According to HSE12s, the (0001) surface of Al4Pt2Rh (R-3m) (film 13.7 angstroms in thickness) has a work function Φ of 4.26 eV.

According to MGGAC, the (100) surface of BaScSi (P4/nmm) (film 7.2 angstroms in thickness) has a work function Φ of 2.88 eV.

At the HISS level, a (100)-cut slab of FeRuTi6 (thickness ≈ 11 Å, indexed as {110} in the underlying tetragonal cell, Mn substituted for the outermost Fe) shows a work function Φ of 4.27 eV.

At the HSE06 hybrid DFT level, the (10-10) surface of ScZn2 (P63/mmc) (film 13.5 angstroms in thickness) shows a work function Φ of 3.38 eV.